{"formula": "Nb4ZnSnC2", "sg": "P-6m2", "case": "Li substituting for Zn, 1 in 4", "xc": "DFT-r2SCAN", "cell parameter a [angstrom]": 3.197, "lattice constant c [angstrom]": 13.82, "average distance from the dopant site to its 12 nearest neighbors [angstrom]": 3.049, "relative change in volume per atom [%]": 0.559}
{"formula": "tetragonal Ba2Bi", "sg": "I4/mmm", "case": "(100) slab, film 5.2 angstroms in thickness", "xc": "WC", "valence band maximum below the vacuum level [eV]": 0.0}
{"formula": "monoclinic Rh5Cu", "sg": "C2/m", "xc": "WC", "remark": "doubtful: it includes the strain energy of another functional's geometry", "E_f [eV per atom]": 0.1}
{"formula": "filled skutterudite CeRu4P12", "case": "neutral P_Ru, 34-atom simulation cell", "xc": "DFT-r2SCAN", "remark": "doubtful: the moment doesn't fit the electron count, so bands are partly filled on this k-mesh", "theoretical HOMO-LUMO gap [eV]": 0.000}
{"formula": "orthorhombic KAgHfS3", "sg": "Cmcm", "xc": "DFT-r2SCAN", "E_f [eV per atom]": -1.3}
{"formula": "triclinic CsTiSeS2", "sg": "P-1", "case": "(100) slab, film 5.4 angstroms in thickness", "xc": "HSEsol+SOC", "valence band maximum below the vacuum level [eV]": 5.4}
{"formula": "LiNbO3-type MgTiO3", "sg": "R3c", "case": "Ge substituting for Ti, 1 in 8", "xc": "DFT-PBEsol", "energy of substitution [eV]": 4.3}
{"formula": "cubic Rh2CuGe", "sg": "Fm-3m", "case": "neutral Va_Ge, 32-atom simulation cell", "xc": "DFT (LDA)", "electronic DOS in a window of about ±0.4 eV centered on the Fermi energy [states/eV per atom]": 0.817}
{"formula": "orthorhombic Zr2TiSiO8", "sg": "Cmm2", "case": "Bi_Zr (site 1 of 2), site fraction 1/8", "xc": "HSEsol", "theoretical maximum gap around the Fermi energy [eV]": 1.435, "theoretical HOMO-LUMO gap [eV]": 0.889, "net spin magnetisation per cell [Bohr magnetons]": 1, "largest local spin magnetic moment μ_spin [Bohr magnetons]": 0.174}
{"formula": "ordered MoS0.5Te1.5", "case": "Se_Te (site 2 of 3) in a sheet, site fraction 1/18", "xc": "DFT-r2SCAN", "cell parameter a [angstrom]": 3.451, "lattice constant b [angstrom]": 5.963, "distance between the outermost atomic planes [angstrom]": 3.743, "average distance from the dopant site to its 3 nearest neighbors [angstrom]": 2.539, "per-atom area change ΔA/A_0 [%]": -0.588}
{"formula": "monoclinic Ca3Zn2Ge4", "sg": "C2/m", "case": "(110) slab, film 11.7 angstroms in thickness", "xc": "DFT-PBEsol", "γ_surf [J/m²]": 0.8}
{"formula": "Mg4SnTe2Se3", "sg": "Cm", "xc": "DFT-PBEsol", "remark": "doubtful", "harmonic average of the effective mass of holes over crystal directions [m₀]": 0.920}
{"formula": "orthorhombic TaTi3Ru2Rh2Co4Al4", "sg": "Fmm2", "xc": "DFT-PBEsol", "E_f [eV per atom]": -0.7}
{"formula": "tetragonal Ti5Zn4Al", "sg": "P4/mmm", "case": "(101) slab, film 8.3 angstroms in thickness", "xc": "DFT-HSE06", "total magnetic moment per atom [Bohr magnetons per atom]": 0.7}
{"formula": "wolframite-type MgMoO4", "case": "As_Mo, site fraction 1/4", "xc": "DFT-HSE06", "cell parameter a [angstrom]": 4.637, "lattice constant b [angstrom]": 5.634, "lattice constant c [angstrom]": 4.896, "average distance from the dopant site to its 4 nearest neighbors [angstrom]": 1.805, "relative change in volume per atom [%]": -1.790}
{"formula": "Ti2AlC MAX phase", "sg": "P63/mmc", "case": "Zn substituting for Ti, 1 in 16", "xc": "PET-OMat-S (machine-learned potential)", "energy of substitution [eV]": 3.0}
{"formula": "cubic Cu2O", "sg": "Pn-3m", "case": "Rh_Cu, site fraction 1/16", "xc": "r2SCAN+SOC", "energy of substitution [eV]": 1.1}
{"formula": "V2PdAuS4", "sg": "P-3m1", "case": "In substituting for V, 1 in 8", "xc": "PET-OMat-S (machine-learned potential)", "remark": "doubtful: the cell isn't fully relaxed", "energy of substitution [eV]": 4.3}
{"formula": "rhombohedral PdNiF6", "sg": "R-3", "xc": "DFT-r2SCAN", "cell parameter a [angstrom]": 4.887, "lattice constant c [angstrom]": 13.50, "ρ [g/cm3]": 4.979, "average nearest-neighbor distance [angstrom]": 1.937, "minimum interatomic distance [angstrom]": 1.934, "measured": "a = 4.93, c = 13.7 Å (LiSbF6 type)"}
{"formula": "tetragonal LaAu2ZnAl", "sg": "I-4m2", "case": "(100) slab, film 6.3 angstroms in thickness", "xc": "DFT-r2SCAN", "electronic DOS in a window of about ±0.2 eV centered on the Fermi energy [states/eV per atom]": 0.660}
{"formula": "PbSn3S4", "sg": "Pm", "xc": "SOGGA", "effective mass of electrons [m₀]": 0.21}
{"formula": "cubic VMn2As", "sg": "Fm-3m", "xc": "DFT-PBEsol", "electronic DOS in a window of about ±0.4 eV centered on the Fermi energy [states/eV per atom]": 0.537}
{"formula": "monoclinic In3GaAl2As6", "sg": "Cm", "case": "Pb_In (site 2 of 3), site fraction 1/9", "xc": "AM05", "remark": "doubtful: it includes the strain energy of another functional's geometry", "energy of substitution [eV]": 1.3}
{"formula": "C54-TiSi2", "case": "Li_Ti, with 12.5% lithium", "xc": "r2SCAN+D3(BJ)-ATM", "electronic DOS in a window of about ±0.4 eV centered on the Fermi energy [states/eV per atom]": 0.361}